Simulation summary

1. amorphous InGaZnO4 (cooled at 270 K/ps), O atom (bonded to 1 In, 1 Ga and 2 Zn; 3.23 Å from the defect) at an O vacancy (charge +2; the missing O was bonded to 2 In and 2 Zn; nearest metals Zn at 1.6 Å, Zn at 1.9 Å, In at 2.5 Å, In at 2.6 Å and Ga at 3.0 Å): DFT-r2SCAN (remark: such values missed their lab check; a learned potential made the glass; includes a lasting rearrangement of the glass) ¹⁷O quadrupolar coupling constant C_Q -1.29 MHz, electric field gradient asymmetry parameter 0.61